{"formula": "reaction MoCl4* + SiCl3* → MoCl3* + SiCl4* on Si-terminated hexagonal MoSi2(10-11)", "xc": "RPBE//rev-vdW-DF2", "remark": "this method puts whole depositions too far uphill; the surface itself rearranges", "ΔEr (each adsorbed species calculated separately) [eV]": -0.56}